Simulation summary

Within optB88-vdW//rev-vdW-DF2, CH3C(CH2)NC(CH3)NCH(CH2)CH2(ads) → CH2CH(CH2)NC(CH3)NC(CH2)CH2(ads) + H(ads) on Al-terminated NiAl(100) (remark: not checked against measurements) is found to have a reaction energy (each species adsorbed separately) of -0.54 eV. The reaction O-InMe2* + OH → O-InMe(OH)* + Me (ligand's substitution by a radical; following O-H* + InMe3 → O-InMe2* + CH4; the grafted In is bonded to one O and one OH of the surface) on hydroxylated bixbyite In2O3(111), with 3.4 bridging OH per nm² (1.78 nm² cell) was studied in RPBE//r2SCAN+rVV10 (remark: not checked against measurements; other bonds change too), where its reaction energy (from the separated reactants to the separated products) equals -1.28 eV and its desorption energy of the gaseous product equals -0.11 eV. the reaction SiH3CH3* → SiH2CH3* + H* on Co/Si-terminated CoSi(100) precovered with 1.3 iPr-amd per nm² (1.56 nm² cell, iPr-amd: N,N'-diisopropylacetamidinate) was studied in r2SCAN+rVV10//rev-vdW-DF2 (remark: not checked against measurements; it may split as it lands; the slab's lower magnetic state isn't used), where its reaction energy (each species adsorbed separately) equals -0.49 eV. Within r2SCAN on r2SCAN+rVV10 geometries, the reaction As-Se + NH3 → As-NH2 + H-Se of one molecule with one As-Se bond in As2Se3 glass (lowest found in a search over such bonds) (remark: the same calculation in r2SCAN+rVV10 missed its lab check on reaction energies; a learned potential made the glass) is found to have a reaction energy (from the free gas and the empty glass, negative if favourable) of 0.66 eV. Within rev-vdW-DF2, HCOOH(a) → HCOO(a) + H(a) on Ru(0001) precovered with 2.9 trimethylenemethane/nm² (1.02 nm² cell, tmm: trimethylenemethane) (remark: not checked against measurements) is found to have a reaction energy (each species adsorbed separately) of -0.94 eV. the surface reaction CH3OH_ads → CH3O_ads + H_ads on Ir(111) with 7.8 × 10¹⁴ cm⁻² of preadsorbed Cl (1.03 nm² cell) was studied in optB88-vdW//rev-vdW-DF2 (remark: not checked against measurements; the layer rearranges into a higher form than its reference, and a lower one may exist; the search may have missed a lower arrangement of the layer), where its reaction energy (each species adsorbed separately) equals 0.95 eV. The reaction Al-O-H* + Sn(NMe2)4 → Al-O-Sn(NMe2)3* + HNMe2 (next cycle's ligand exchange; following O-H* + AlMe3 → O-AlMe2* + CH4 and then O-AlMe2* + H2O → O-AlMe(OH)* + CH4 and then O-AlMe(OH)* + H2O → O-Al(OH)2* + CH4; the grafted Al is bonded to one O and one OH of the surface) on α-cristobalite SiO2(101) with a single-silanol density of 4.9 nm⁻² (1.63 nm² cell) was studied in r2SCAN+rVV10 (remark: not checked against measurements; the starting surface has a lower form), where its reaction energy (from the separated reactants to the separated products) equals -1.25 eV, its reaction energy (from the separated reactants to the separated products, at the best site found) equals -1.45 eV, its reaction energy (from the separated reactants to the adsorbed products, before desorption) equals -2.12 eV and its desorption energy of the gaseous product equals 0.87 eV. the reaction SiH2I2* → SiH2I* + I* on Si-terminated NbSi2(10-12) precovered with 6.5 Br per nm² (1.53 nm² cell) was studied in r2SCAN+rVV10//rev-vdW-DF2 (remark: not checked against measurements; the surface itself rearranges; the layer rearranges into a higher form than its reference, and a lower one may exist), where its reaction energy (each species adsorbed separately) equals 0.51 eV.